DFT results

Formula; Space group; Theory; Remark; ScGaN2–ScInN2 mixing energy (P4/mmm endmembers as reference) [meV/atom]
Sc3InGa2N6; No. 12; PBEsol; doubtful: it includes the strain energy of another functional's geometry; 0.942